With DFT (LDA), we obtain for Bi$_{2}$O$_{7}$Sr$_{2}$ (Imma) a calculated direct band gap of 0.722 eV. With PET-OMAD-S (machine-learned potential), we obtain for ZrAuPb (P-6m2) a C$_{44}$ of 36.63 GPa, a largest normal-mode wavenumber at the simulation cell's Brillouin-zone center of 156.3 cm^-1, a polycrystalline Poisson's ratio ν (Hill average) of 0.370, a polycrystalline longitudinal sound velocity of 3.334 km/s, a polycrystalline transverse sound velocity of 1.516 km/s and an elastic Debye temperature θ$_{D}$ of 183.6 K. Calculations on Al$_{3}$InN$_{4}$ (P3m1) (cell parameters taken from GaAl$_{3}$N$_{4}$) with WC yield a calculated band gap E$_{g}$ of 1.7 eV. With r²SCAN+rVV10, we obtain for Br$_{2}$CoF$_{2}$K$_{2}$ (C2/m) (under biaxial strain of +1% in the (001) plane) a calculated band gap E$_{g}$ of 1.6 eV. Calculations on Cu$_{7}$V (Fm$\bar{3}$m) with PET-OMat-S (machine-learned potential) yield a polycrystalline longitudinal sound velocity of 4.727 km/s, a polycrystalline transverse sound velocity of 2.295 km/s and an elastic Debye temperature θ$_{D}$ of 332.3 K. Calculations on HfRu$_{2}$Si$_{2}$ (I4/mmm) with revTPSS yield a density of electronic states g(E) within roughly 0.2 eV on either side of the Fermi level of 0.337 states/eV per atom. Calculations on Ca4Se3Te (I4/mmm) with DFT (r2SCAN) (remark: without LO-TO splitting) yield a highest optical phonon frequency at Γ of 230 cm^-1. Calculations on Al$_{2}$InNP$_{2}$ (I$\bar{4}$m2) with MACE-MPA-0 (machine-learned potential) yield a C$_{44}$ of 43.09 GPa, a polycrystalline Poisson's ratio ν (Hill average) of 0.333, an empirically estimated Vickers hardness of 5.883 GPa, a polycrystalline longitudinal sound velocity of 6.440 km/s, a polycrystalline transverse sound velocity of 3.223 km/s and an elastic Debye temperature θ$_{D}$ of 410.3 K.